{"compound": "K4MgSb2", "space_group": "R-3m", "method": "PBE", "density ρ [g/cm³]": 2.17, "E_coh [eV/atom]": 1.90}
{"compound": "Ni3Zn2Al", "space_group": "P-3m1", "method": "r²SCAN", "density ρ [g/cm³]": 7.95, "energy relative to competing phases [meV per atom]": 9, "E_coh [eV/atom]": 3.80, "electronic density of states at the Fermi level N(EF) [per eV per atom]": 0.54}